Computed values

| Formula | Space group | Case | Method | Remark | Result |
|---|---|---|---|---|---|
| substitutional Sn on the Ga site near the a-SiO2/a-InGaZnO4 interface, model 2 | - | within a-InGaZnO4, 3.9 Å beyond interface 1, first shell of 4 O | HSE06 | one site in one model; shallow levels aren't counted | charge state stable throughout the band gap of amorphous InGaZnO4 1 e |
| amorphous gallium-zinc oxide (2:1 Ga:Zn) | - | O atom (bonded to 3 Ga; 2.25 Å from the defect) at an O vacancy (charge +2; the missing O was bonded to 2 Ga and 1 Zn; nearest metals Ga at 2.3 Å, Ga at 2.5 Å, Ga at 2.6 Å, Zn at 3.1 Å and Ga at 3.4 Å) | LAK on r2SCAN geometries | such values missed their lab check; a learned potential made the glass | ¹⁷O quadrupole coupling constant (C_Q) 6.33 MHz |
| As dangling bond (backed by two Ga and one Al) with added SH near the interface of Al2O3 on As-terminated GaAs(001) | - | 1.0 Å deep in GaAs, measured from interface 2, its As-terminated (001) bottom face adjoining Al2O3 | r2SCAN | one site in one model; the site was built around H, so may be tight; a lower structure may be missing; the passivant also bonds to other atoms; not checked against measurements | binding energy (positive if bound) relative to a free SH radical, Fermi level at the VBM of GaAs 1.00 eV; Eb relative to an isolated SH radical (positive if bound), EF at midgap of GaAs 1.42 eV; binding energy of SH (positive for bound) referenced to the free SH radical, EF at the conduction-band minimum of GaAs 1.72 eV |
| 4H-SiC | P63mc | Be on Si's site next to Sc on Si's site, 4H polytype, charge -2, spin 1/2, on the hexagonal site of Si and the quasi-cubic site of Si, about Cs symmetry, nucleus: C with 2 Si at 1.83 Å, 1 Be at 1.88 Å and 1 Sc at 2.11 Å, with the most spin | DD-PBE0 on HSE06 geometries | - | A_iso(¹³C) 64.9 MHz; b(¹³C) (where A∥ = a + 2b) 53.7 MHz; local spin population from Voronoi analysis 0.570 electrons |
| theta-Al2O3 | - | missing O atom paired with Mg incorporated on the Al sublattice, lowest-energy configuration for each charge state | HSE06 | its two charges lie on unlike sites or axes; not checked against measurements | ε(+/-) − Ev 3.77 eV; pressure dependence of the (+1/-1) level above EV, d(ET − EV)/dP -8 meV/GPa; pressure coefficient of the depth of the (+1/-1) charge transition level below the conduction band edge 54 meV/GPa |
| Co(PF3)3* → Co(PF3)2* + PF3* on Co(0001) | - | - | r2SCAN+rVV10//rev-vdW-DF2 | this method puts whole depositions too far uphill; a bond is so stretched that an adsorbate may be little more than its pieces; a ligand is bound by another atom than usual; its magnetic state may differ from rev-vdW-DF2's | reaction energy for separately adsorbed reactants and products -0.03 eV |
| zinc blende AlN with Sr on 4.17% of the cation sites and Zr on 4.17% of the cation sites | - | stress-free, one quasi-random Al44Sr2Zr2N48 cell | r2SCAN+rVV10 | - | volume per cation 21.84 Å3 |
| intergranular diffusion of H along the Σ5 (310)[001] symmetrical tilt boundary in fcc Cu | - | - | RPBE | the same calculation in r2SCAN missed its lab check | Em(H_i) along [001] 0.18 eV; Em(H_i) along [1-30] 0.21 eV |
| monoclinic Ga2O3 | - | H at an interstitial site paired with Ca incorporated on the Ga sublattice, charge +1, spin 1/2, on the Ga site with 6 O at a mean 2.00 Å, about C1 symmetry, nucleus: Ca with 6 O at 2.14 to 2.31 Å, part of the defect, 2.31 Å from the atom with the most spin | r2SCAN on HSE06 geometries | the isotropic part lacks core polarization | isotropic ⁴³Ca hyperfine coupling a 2.74 MHz; anisotropic ⁴³Ca hyperfine constant b (A∥ = a + 2b) -0.37 MHz |
| aqueous Si-Si bond cleavage of SiH2-Si by HF2⁻ plus NH4⁺, ten-atom silicon cage capped with H, edge site, as on the (100) face (cluster model) | - | associative mechanism, 3 additional explicit waters, preformed etchant complex at 1 mol/L | PBE0-D3(BJ)/SMD//B3LYP-D4 | this method missed its lab check; the change with temperature is unreliable; rough, as its top isn't a saddle; B3LYP-D4 and ωB97M-V disagree, so the saddle may be misplaced | log10 of the pseudo-first-order Eyring rate constant per bond in s⁻¹ at 80 °C and 1 mol/L preassociated etchant -5.3 |
| W2C | P-31m | Nb hopping between interstitial positions | PBEsol on r2SCAN geometries | not checked against measurements | energy barrier for migration parallel to [001] 1.68 eV; migration barrier in all three dimensions 1.69 eV; dissolution energy of Nb at the rate-limiting saddle point (reference: bulk niobium) 7.08 eV; energy cost of the true interstitial over the most stable form, where it replaces a host atom on its site 0.49 eV; interstitial migration energy Em along a path that never takes a substitutional site 1.20 eV |
| Al(CH3)2ClF adsorbed on RuAl(110) exposing both Al and Ru atoms | - | - | r2SCAN+rVV10//rev-vdW-DF2 | the same calculation in rev-vdW-DF2 missed its lab check; an adsorbate has partly split; the slab's lower magnetic state isn't used | E_f [Al(s)/CH4(g)/HCl(g)/HF(g)/H2(g) references] -3.18 eV |